Formula	System	Functional	Remark	Energy of the +1/0 transition level relative to the valence-band edge of Si$_{0.25}$Ge$_{0.75}$ [eV]	E$_{CBM}$(Si$_{0.25}$Ge$_{0.75}$) − ε(+1/0) [eV]	ε(+1/0) − E$_{VBM}$, a-SiO$_{2}$ [eV]	Conduction band minimum of amorphous SiO$_{2}$ minus the (+1/0) charge transition level [eV]
Ge dangling bond with two Ge and one Si back-bond near the SiO$_{2}$/Si$_{0.25}$Ge$_{0.75}$(001) interface, the Si$_{0.25}$Ge$_{0.75}$ relaxed	0.5 Å into the Si0.25Ge0.75 from interface 2	hybrid DFT (HSE06)	one site in one model; one charge is only metastable; this method failed its lab check on Si and SiC	-0.54	1.37	3.84	3.63